| crystal | functional | remark | result |
|---|---|---|---|
| Fm-3m Ir(100) on I-4 Cu2ZnGeTe4(001) | r²SCAN+rVV10 | this method failed a lab check: work of separation | interface separation energy 2.82 J/m^2 |
| Ni3Sn4(100) on a CdP2(100) substrate | r²SCAN+rVV10 with HSE06 band edges | this method failed a lab check: a barrier's change between two metals on one substrate | electron injection barrier 1.34 eV; hole injection barrier 0.781 eV |
| AgInO2(01-12)/TaON(11-1) | r²SCAN+rVV10 | - | interface separation energy 1.67 J/m^2; minimum interfacial distance 2.12 angstrom; interface dipole (ID) -0.922 eV |
| Co3O4(100)/Ge(100) stack | r²SCAN+rVV10 with HSE06 band edges | - | VBO (Co3O4 relative to Ge) -1.50 eV; CBO (Co3O4 relative to Ge) 1.03 eV |
| MgF2(110)/BaO2H2(001) stack | r²SCAN+rVV10 with HSE06 band edges | - | VBO (MgF2 relative to BaO2H2) -2.85 eV; CBO (MgF2 relative to BaO2H2) 0.299 eV |
| NaTaO3/AgSbO3 on SrTiO3(001) | a dielectric-dependent hybrid with spin–orbit coupling | this method failed a lab check: barrier for electrons | CBO (AgSbO3 relative to NaTaO3) -2.46 eV |
| Ba2PdF6(100)/orthorhombic perovskite BaTiO3(100) | r²SCAN+rVV10 | - | interface separation energy 1.56 J/m^2; minimum interfacial distance 1.94 angstrom; interface dipole (ID) -0.467 eV |
| beta-NaFeO2-type ZnGeN2 | an optimally tuned hybrid (PBE-based) | - | SR exact-exchange weight from optimal tuning 22.3 %; ⟨r²⟩ − ⟨r⟩² of the Wannier function used for tuning 1.44 Å² |